First-principles data

HSE06 run on VMo2CrN4 (P-6m2) finished: density of states N(E) averaged over approximately EF ± 0.4 eV = 0.355 states/eV per atom